Mg4ZnCdO6 (C2) by DFT (PBEsol) => static relative permittivity 16